According to DFT-r2SCAN, a (100)-oriented film of Ag2 Sn1 (about 7 Å thick, with Zr for the outermost Sn) (remark: doubtful) has a density of states N(E) averaged over approximately EF ± 0.2 eV of 0.682 states/eV per atom.